DFT results

According to r2SCAN, a (010) slab of YWN₃ (yttrium tungsten nitride) [No. 26] (5.9 Å thick film) has a surface energy γ of 0.88 J/m².
At the PBEsol level, a (010) slab of HfMnO₄ (hafnium manganese oxide) [No. 13] (10.3 Å thick film) (remark: not the ground state) shows a surface energy γ of 0.95 J/m².
According to MEAM (force field), a (110) slab of MnFe₂Ni₃ intermetallic [No. 38] (7.4 Å thick film) has a surface energy γ of 2.10 J/m².
At the PBEsol level, the (100) surface of SrAu2Sn2 [P4/nmm] (7.0 Å film) shows a surface energy γ of 0.77 J/m².
According to HSE06, a (100) slab of V₅Ga₃ intermetallic [No. 119] (3.6 Å thick film) (remark: doubtful: it includes the strain energy of another functional's geometry) has a surface energy γ of 2.28 J/m².
According to PET-OMAD-S (machine-learned potential), the (100) surface of RbLiBr2 [Immm] (4.3 Å film) has a surface energy γ of 0.16 J/m².
At the PBEsol level, a (112̄0) slab of HfTi₂C₂N [No. 156] (4.7 Å thick film) shows a surface energy γ of 3.74 J/m².
At the PET-OMat-S (machine-learned potential) level, the (110) surface of TaW2Mo [P4mm] (6.7 Å film) shows a surface energy γ of 3.00 J/m².
According to r²SCAN+SOC, a (110) slab of BaCaZn intermetallic [No. 123] (10.9 Å thick film) (remark: doubtful: it includes the strain energy of another functional's geometry) has a surface energy γ of 0.44 J/m².
At the r²SCAN+D4 level, a (100) slab of Ba₂AgSbO₆ [No. 87] (5.6 Å thick film) shows a surface energy γ of 1.11 J/m².
At the PBEsol level, a (110) slab of PtAg₂Cu₃ intermetallic [No. 47] (4.4 Å thick film) shows a surface energy γ of 1.33 J/m².
At the HSE06 level, a (010) slab of Ba₂CN₂I₂ [No. 12] (11.9 Å thick film) (remark: doubtful: the cells may differ in a second way, such as a distortion that only some of them made, so their differences needn't come from the stated change) shows a surface energy γ of 0.23 J/m².
According to r2SCAN, a (010) slab of MgAg₂SiSSe₃ [No. 8] (8.1 Å thick film) has a surface energy γ of 0.45 J/m².
According to HSE06, a (112̄0) slab of NaAcPo₂ [No. 166] (7.2 Å thick film) has a surface energy γ of 0.56 J/m².
According to HSE06, the (101) surface of ScNi2Cu4 [I4/mmm] (11.2 Å film) (remark: doubtful: it includes the strain energy of another functional's geometry) has a surface energy γ of 1.66 J/m².
At the SOGGA level, a (001) slab of NaCl-type GdBi (15.7 Å thick film) (remark: doubtful: it includes the strain energy of another functional's geometry) shows a surface energy γ of 0.62 J/m².
According to r²SCAN+D3(BJ)-ATM, a (100) slab of BaPd₂Sn₂ intermetallic [No. 129] (9.5 Å thick film) has a surface energy γ of 0.92 J/m².
At the PBEsol level, a (100) slab of Ba₅Mg intermetallic [No. 12] (20.5 Å thick film) shows a surface energy γ of 0.35 J/m².
At the HSE06 level, a (100) slab of tetragonal Heusler Rh₂CoSb (7.9 Å thick film) (remark: doubtful: it includes the strain energy of another functional's geometry) shows a surface energy γ of 1.70 J/m².
According to LDA, a (001) slab of C54 RuAl₂ (4.4 Å thick film) (remark: doubtful: it includes the strain energy of another functional's geometry) has a surface energy γ of 2.27 J/m².
According to vdW-DF-cx, a (110) slab of Au₃Cu intermetallic [No. 47] (4.1 Å thick film) (remark: doubtful: it includes the strain energy of another functional's geometry) has a surface energy γ of 1.68 J/m².
According to PET-OMAD-S (machine-learned potential), a (100) slab of InGaPAs [No. 25] (10.1 Å thick film) has a surface energy γ of 0.62 J/m².
At the PET-MAD-S 1.6 (machine-learned potential) level, the (100) surface of BaMgAg2In [I-4m2] (4.5 Å film) shows a surface energy γ of 0.72 J/m².
According to PET-OMat-S (machine-learned potential), a (010) slab of InAl₂P₂Sb [No. 44] (12.4 Å thick film) has a surface energy γ of 0.57 J/m².
According to r2SCAN, a (101̄0) slab of Cd₅ZnSe₆ (cadmium zinc selenide) [No. 157] (12.8 Å thick film) has a surface energy γ of 0.33 J/m².
According to SevenNet-l3i5 (machine-learned potential), a (101̄0) slab of Ti₇Ni₃ intermetallic [No. 186] (13.5 Å thick film) has a surface energy γ of 1.25 J/m².
At the PBEsol level, the (110) surface of HfAlC2 [P4/mmm] (13.5 Å film) shows a surface energy γ of 1.44 J/m².
According to SevenNet-0 (machine-learned potential), a (001) slab of Ta₁₁Ru intermetallic [No. 71] (20.6 Å thick film) has a surface energy γ of 2.46 J/m².
At the HSE06 level, the (100) surface of TaRhNiCu [I-4m2] (7.6 Å film) (remark: doubtful: it includes the strain energy of another functional's geometry) shows a surface energy γ of 2.63 J/m².
According to r2SCAN, the (010) surface of Sc6Te3SeS2 [C2/m] (17.4 Å film) has a surface energy γ of 1.02 J/m².
At the SevenNet-0 (machine-learned potential) level, a (010) slab of Ag₂NiGaF₈ (silver nickel gallium fluoride) [No. 65] (7.4 Å thick film) shows a surface energy γ of 0.09 J/m².
At the r2SCAN level, a (001) slab of ordered Cd₀.₈Hg₀.₂O [No. 87] (4.7 Å thick film) shows a surface energy γ of 0.73 J/m².